First-principles data

We ran SevenNet-0 (machine-learned potential) on monoclinic Au8Ni3 in C2/m, no. 12 and found that its Hill-averaged shear modulus GH is 12.19 GPa, its polycrystalline Young's modulus (Hill) is 35.52 GPa, its Voigt-Reuss-Hill Poisson ratio ν_VRH is 0.457, its longitudinal sound velocity vl (polycrystalline) is 3.094 km/s, its transverse elastic wave velocity in the polycrystal is 0.868 km/s and its θD from the mean sound velocity is 116.1 K. We ran r2SCAN+D3(BJ) on trigonal As2Se3 in P-3m1, no. 164 and found that its Hill-averaged shear modulus GH is 21.95 GPa, its polycrystalline Young's modulus (Hill) is 55.75 GPa, its single-crystal elastic constant C11 is 113.7 GPa, its single-crystal elastic constant C12 is 31.34 GPa and its single-crystal elastic constant C13 is 16.35 GPa. When As2Se3 (amorphous) is measured, the shear modulus is 8 GPa. When As2Se3 (amorphous, glass) is measured, the Young's modulus is 18.3 GPa.